Calculated properties

(101) surface of α-cristobalite SiO2 with 4.9 Q³ silanols/nm², band of the antisymmetric Hf-O stretch of O bonded to C and Hf (one mode per cell) at the reacting site after the step O-H* + Hf(OMe)4 → O-Hf(OMe)3* + MeOH, 1.6 nm² cell by r²SCAN+rVV10 (remark: the product may have lower forms) => mean length of the bonds involved in the stretch 1.983 angstrom, bond-projected interatomic force constant in Cartesian coordinates 16.5 eV/Å²
Si(100)-(2×1), with one OH and one H on each dimer, and every OH on the same side of the row, band of the Si-H stretch of SiH bonded to three Si (one mode per cell) at the reacting site after the step O-H* + HfCl4 → O-HfCl3* + HCl, 1.2 nm² cell by rev-vdW-DF2 (remark: the product may have lower forms) => mean length of the bonds involved in the stretch 1.501 angstrom
pristine β-Si3N4(0001), band of the symmetric C-H stretch of CH2 bonded to C and N (one mode per cell) at the reacting site after the step Hf(NEtMe)4 → Hf(NEtMe)3* + NEtMe*, 1.5 nm² cell by r²SCAN+rVV10 (remark: the product may have lower forms) => mean length of the bonds involved in the stretch 1.109 angstrom, bond-projected interatomic force constant in Cartesian coordinates 25.5 eV/Å²